{"formula": "LaPd2Al2", "sg": "P4/nmm", "case": "+1% biaxial strain in the (001) plane", "xc": "PBEsol", "lowest ω_opt(Γ) (< 0 if imaginary) [cm⁻¹]": 48.21}